r2SCAN+SOC predicts that RhPt4Al5(101) surface (#83) (d_slab = 5.6 Å) (remark: doubtful: it includes the strain energy of another functional's geometry) has a γ_surf of 1.58 J/m^2. optB86b-vdW gives a sheet of SnB2O3F2 (P31m) (5 layers) (remark: doubtful) a vacuum work function of 10.18 eV. r2SCAN gives the (001) surface of TaAs2 (I4/mmm) (8.5 Å film) a vacuum work function of 4.92 eV. PBEsol predicts that a neutral In interstitial in Ca5In2 (#15) (28-atom supercell) has a DOS within ~0.4 eV of E_F of 0.581 states/eV per atom. r2SCAN gives a P atom occupying an O lattice site (site 2 of 3) in Ba6O5F (#12) (1 in every 15 substituted) a DOS within ~0.4 eV of E_F of 0.158 states/eV per atom. PET-MAD-S 1.6 (machine-learned potential) gives a neutral B interstitial in HfTiMo2N2 (#6) (24-atom supercell, elemental reference states) an energy of formation of 0.16 eV. r2SCAN gives a neutral Se vacancy in Rb2Mn3Se4 (#72) (36-atom supercell) (remark: not the ground state) a total magnetic moment per cell of 60 μB and a maximum spin magnetic moment on a single atom of 4.554 μB. HSE06 predicts that Pb substituting for Si (next to 4 Si and 4 Zr) in ZrSi2 (C2/c) (1 in 20) has a substitution energy of 1.55 eV. PBEsol gives YNi2GeP (#107) a DOS within ~0.4 eV of E_F of 0.517 states/eV per atom. PBEsol predicts that a neutral P vacancy (site 3 of 5) in In6Al2P5As3 (P1) (32-atom cell, from the pure elements) has an energy of formation of 2.33 eV. SevenNet-0 (machine-learned potential) predicts that Ti4TaFe5 (#123) has an atomic volume of 13.2 Å3/atom. HSE06 predicts that neutral antisite In on the Zn sublattice (4-fold site) in MgLa2Zn3In4 (#115) (30-atom supercell) has a DOS within ~0.4 eV of E_F of 0.262 states/eV per atom. r2SCAN+rVV10 gives CdSnAsP (#24) a formation energy from the elements of -0.14 eV per atom. HSE06 predicts that Pd5Ag3 (Cmmm) has an atomic volume of 15.9 Å3/atom. HSE06 gives the (110) surface of TiNbCN (I41md) (4.6 Å film) a calculated energy gap of 0.00 eV. r2SCAN predicts that Ti6CoCu5(001) surface (#12) (d_slab = 18.9 Å) (remark: doubtful) has a γ_surf of 1.85 J/m^2. PBEsol gives MgGaAlSeS2Te (#1) a CBM effective mass of 0.26 m_e. r2SCAN predicts that Pb2HgSnTeSe3 (#6) has a density of 7.773 g cm⁻³, a mean NN distance of 2.892 angstrom, a lattice constant a of 7.640 angstrom, a b lattice parameter of 4.298 angstrom, a length of lattice vector c of 7.707 angstrom and an angle between the a and c axes of the conventional cell of 112.0 °. In experiments on Zn2GeO4 (R-3), the band gap is 4.68 eV. HSE06 gives Zn2GeO4 (I-42d) a calculated energy gap of 3.86 eV. HSE06 gives Ga2Al10AsP7Sb4 (Cm) (remark: doubtful: it includes the strain energy of another functional's geometry) an E_mix (ref. GaAl5As4Sb2 and GaAl5P4Sb2, both P3m1) of 2.589 meV per atom. revPBE0 predicts that a neutral Br vacancy (site 2 of 2) in CsK2Br3 (#71) (30-atom supercell) has a calculated largest spacing between adjacent energy levels near the Fermi level of 4.339 eV, a calculated HOMO-LUMO gap of 1.330 eV, a total magnetic moment per cell of 1 μB and a maximum spin magnetic moment on a single atom of 0.010 μB. mTASK gives an Ag atom occupying a Hg lattice site in SrHgAs2O7 (#2) (1 in every 4 substituted) a total magnetic moment per cell of 0.998 μB and a maximum spin magnetic moment on a single atom of 0.507 μB. r2SCAN predicts that YNiGe3(100) surface (#65) (d_slab = 6.1 Å) has a vacuum work function of 4.35 eV. mTASK predicts that the (100) surface of Ag2ClBr (Fmm2) (16.8 Å film) has a CBM depth below vacuum of 2.77 eV.